Calculated properties

With r2SCAN molecular dynamics, we obtain for the recoil ejection of MoCl5 from the surface of MoS<sub>2</sub> monolayer with 8.6 added Cl atoms/nm² (whole MoCl<sub>5</sub> group kicked along the outward surface normal, 1 Mo–S bond to the surface, group's Mo atom 1.66 Å below the topmost atom, 1.40 nm² cell, 0 K) (remark: not checked against measurements) an outward kinetic energy left to the MoCl5 once it has escaped (estimated after a recoil of 1.24 eV) of 0.10 eV, an outward kinetic energy left to the MoCl5 once it has escaped (estimated after a recoil of 1.275 eV) of 0.09 eV, an outward kinetic energy left to the MoCl5 once it has escaped (estimated after a recoil of 1.686 eV) of 0.39 eV and an outward kinetic energy left to the MoCl5 once it has escaped (estimated after a recoil of 2.81 eV) of 1.37 eV.